Calculated properties

crystal; space group; case; method; result
NbW₂Se₂Te₄; P3m1, #156; -; DFT (r2SCAN); density of states within about 0.2 eV of the Fermi energy 0.445 states/eV per atom
A15 V₃Ge; Pm-3n, #223; uniaxial strain ∥ [110]: +1.5%; DFT (PBEsol); "density of states within about 0.2 eV of the Fermi energy 1.499 states/eV per atom; strain energy 0.803 meV per atom; σ (uniaxial, tension positive) 2.150 GPa"